An O atom (neighbours Ga at 1.82 Å (which has 4 O), Ga at 2.07 Å (4 O), In at 2.12 Å (6 O); 3.53 Å from the defect) at an O vacancy holding one H (charge -1; as H on metal; the missing O was bonded to 1 In, 1 Ga and 2 Zn; nearest metals Zn at 1.3 Å, Ga at 1.9 Å, Zn at 1.9 Å, In at 2.6 Å and Ga at 3.2 Å) in amorphous InGaZnO$_4$ quenched at 3 K/ps was studied in r2SCAN (remark: such values missed their lab check; a learned potential made the glass; it may ionize in a larger cell; metals trap two of the electrons, and in HSE06 such forms are almost never as stable as charge +1), where its ¹⁷O quadrupole coupling constant (C_Q) equals 1.70 MHz and its quadrupolar asymmetry parameter η$_Q$ equals 0.15.
Within HSE06 on r²SCAN geometries, an O atom (bonded to 3 Ga; to 4 Ga without the defect; 1.80 Å from the defect) at an O vacancy (charge +2; the missing O was bonded to 4 Ga; nearest metals Ga at 2.0 Å, Ga at 2.1 Å, Ga at 2.5 Å, Ga at 2.7 Å and Ga at 3.1 Å) in Ga$_2$O$_3$ in the amorphous phase (remark: such values missed their lab check; a learned potential made the glass; the sign means little, as η is near 1) is found to have a ¹⁷O quadrupole coupling constant (C_Q) of 3.75 MHz.
An O atom (bonded to 1 In and 2 Ga; 2.34 Å from the defect) at interstitial H (charge -1; as H on metal; nearest metals Ga at 1.7 Å, In at 1.9 Å, Zn at 2.8 Å, Zn at 2.9 Å and Zn at 3.2 Å) in amorphous indium gallium zinc oxide with an atomic ratio of In:Ga:Zn = 1:1:2 was studied in r2SCAN (remark: such values missed their lab check; a learned potential made the glass; usually not the lowest form at this charge), where its ¹⁷O quadrupole coupling constant (C_Q) equals 5.82 MHz and its quadrupolar asymmetry parameter η$_Q$ equals 0.21.
Within r2SCAN, an O atom (bonded to 1 In, 1 Ga and 1 Zn; 2.79 Å from the defect) at interstitial H (charge -1; as a hydroxyl; nearest metals Ga at 2.5 Å, Zn at 2.6 Å, Zn at 2.6 Å, Zn at 2.9 Å and Ga at 2.9 Å) in amorphous indium gallium zinc oxide with an atomic ratio of In:Ga:Zn = 1:1:4 (remark: such values missed their lab check; a learned potential made the glass; it may ionize in a larger cell; metals trap two of the electrons, and in HSE06 such forms are almost never as stable as charge +1; the sign means little, as η is near 1) is found to have a ¹⁷O quadrupole coupling constant (C_Q) of 3.46 MHz and a quadrupolar asymmetry parameter η$_Q$ of 0.91.
Within r2SCAN, an O atom (bonded to 2 Ga and 1 Zn; to 3 Ga without the defect; 3.99 Å from the defect) at interstitial H (charge -1; as a hydroxyl; nearest metals Zn at 2.2 Å, Zn at 2.3 Å, Zn at 2.4 Å, Zn at 2.5 Å and Zn at 2.8 Å) in amorphous Ga-Zn oxide (Ga:Zn = 1:1) (remark: such values missed their lab check; a learned potential made the glass; metals trap two of the electrons; includes a lasting rearrangement of the glass) is found to have a ¹⁷O quadrupole coupling constant (C_Q) of -4.36 MHz and a quadrupolar asymmetry parameter η$_Q$ of 0.36.
An O atom (bonded to 2 Ga and 1 Zn; 2.93 Å from the defect) (the lower in coupling of 2 such) at an O vacancy with one H 2.4 Å away (charge -1; as H on metal; the missing O was bonded to 3 Ga; the metals nearest to the vacant site are Ga at 1.5 Å, Ga at 1.7 Å, Ga at 2.1 Å, Ga at 3.1 Å and Zn at 3.4 Å) in non-crystalline Ga-Zn oxide of metal composition Ga:Zn = 5:1 was studied in HSE06 on r²SCAN geometries (remark: such values missed their lab check; a learned potential made the glass; metals trap two of the electrons), where its ¹⁷O quadrupole coupling constant (C_Q) equals 4.68 MHz.
Within HSE06 on r²SCAN geometries, an O atom (bonded to 3 Ga; 3.29 Å from the defect) at an O vacancy (charge +2; the missing O was bonded to 2 Ga and 1 Zn; nearest metals Ga at 1.9 Å, Ga at 2.1 Å, Zn at 2.5 Å, Ga at 3.4 Å and Ga at 3.5 Å) in non-crystalline Ga-Zn oxide of metal composition Ga:Zn = 2:1 (remark: such values missed their lab check; a learned potential made the glass) is found to have a ¹⁷O quadrupole coupling constant (C_Q) of 5.25 MHz.
Within r2SCAN, an O atom (bonded to 1 In and 3 Zn; 3.66 Å from the defect) at an O vacancy (charge +2; the missing O was bonded to 2 In and 2 Zn; nearest metals Zn at 2.2 Å, In at 2.5 Å, Zn at 2.6 Å, In at 2.6 Å and Zn at 3.3 Å) in non-crystalline In-Zn oxide of metal composition In:Zn = 1:2 (remark: such values missed their lab check; a learned potential made the glass) is found to have a ¹⁷O quadrupole coupling constant (C_Q) of 1.96 MHz and a quadrupolar asymmetry parameter η$_Q$ of 0.19.
Within r²SCAN with semicore states, an O atom (bonded to 4 In at 2.11 to 2.46 Å) in non-crystalline In-Zn oxide of metal composition In:Zn = 5:1 (defect-free, quenched sample 4) (remark: such values missed their lab check; a learned potential made the glass) is found to have a ¹⁷O quadrupole coupling constant (C_Q) of 3.40 MHz.
An O atom (bonded to 1 In and 2 Ga; 3.04 Å from the defect) at interstitial H (charge +1; as a hydroxyl; nearest metals Ga at 2.4 Å, Ga at 2.5 Å, Ga at 2.7 Å, Ga at 2.7 Å and In at 3.5 Å) in non-crystalline In-Ga oxide of metal composition In:Ga = 1:5 was studied in HSE06 on r²SCAN geometries (remark: such values missed their lab check; a learned potential made the glass; includes a lasting rearrangement of the glass), where its ¹⁷O quadrupole coupling constant (C_Q) equals 4.69 MHz.
Within HSE06 on r²SCAN geometries, an O atom (bonded to 3 Ga; 2.80 Å from the defect) at an O vacancy (charge 0; the missing O was bonded to 1 In and 2 Ga; nearest metals Ga at 1.3 Å, In at 1.9 Å, Ga at 2.0 Å, Zn at 3.3 Å and Ga at 3.4 Å) in amorphous indium gallium zinc oxide with an atomic ratio of In:Ga:Zn = 1:4:1 (remark: such values missed their lab check; a learned potential made the glass) is found to have a ¹⁷O quadrupole coupling constant (C_Q) of 5.05 MHz.
Within r2SCAN, an O atom (bonded to 3 In; 3.56 Å from the defect) at interstitial H (charge -1; as H on metal; nearest metals In at 1.9 Å, In at 2.7 Å, In at 2.9 Å, In at 3.1 Å and In at 3.2 Å) in amorphous In2O3 (remark: such values missed their lab check; a learned potential made the glass; usually not the lowest form at this charge; the sign means little, as η is near 1) is found to have a ¹⁷O quadrupole coupling constant (C_Q) of -3.53 MHz and a quadrupolar asymmetry parameter η$_Q$ of 0.97.
An O atom (neighbours Ga at 1.85 Å (which has 5 O), Ga at 1.97 Å (4 O), In at 2.17 Å (5 O), In at 2.54 Å (6 O); 2.48 Å from the defect) at an O vacancy holding two H (charge 0; as two H on metals; the missing O was bonded to 2 In and 2 Ga; nearest metals Ga at 2.2 Å, Ga at 2.2 Å, In at 2.3 Å, In at 2.8 Å and In at 3.4 Å) in amorphous In-Ga oxide (In:Ga = 1:1) was studied in LAK on r²SCAN geometries (remark: such values missed their lab check; a learned potential made the glass; the sign means little, as η is near 1), where its ¹⁷O quadrupole coupling constant (C_Q) equals -1.72 MHz and its quadrupolar asymmetry parameter η$_Q$ equals 0.93.
Within r²SCAN with semicore states, an O atom (bonded to 4 In at 2.17 to 2.36 Å) in non-crystalline In-Zn oxide of metal composition In:Zn = 2:1 (defect-free, quenched sample 8) (remark: such values missed their lab check; a learned potential made the glass) is found to have a ¹⁷O quadrupole coupling constant (C_Q) of 1.83 MHz.
An O atom (bonded to 3 In; 2.54 Å from the defect) at an O vacancy (charge 0; the missing O was bonded to 3 In and 1 Zn; nearest metals In at 1.7 Å, Zn at 1.8 Å, In at 2.1 Å, In at 2.6 Å and Zn at 3.5 Å) in amorphous In-Ga-Zn oxide (In:Ga:Zn = 2:1:2) was studied in LAK on r²SCAN geometries (remark: such values missed their lab check; a learned potential made the glass), where its ¹⁷O quadrupole coupling constant (C_Q) equals 3.97 MHz.
Within r2SCAN, an O atom (bonded to 1 In and 2 Ga; 3.38 Å from the defect) at interstitial H (charge -1; as H on metal; nearest metals In at 1.8 Å, In at 1.9 Å, Ga at 2.6 Å, Ga at 3.0 Å and Ga at 3.1 Å) in non-crystalline In-Ga oxide of metal composition In:Ga = 1:2 (remark: such values missed their lab check; a learned potential made the glass; usually not the lowest form at this charge; includes a lasting rearrangement of the glass) is found to have a ¹⁷O quadrupole coupling constant (C_Q) of 5.05 MHz and a quadrupolar asymmetry parameter η$_Q$ of 0.17.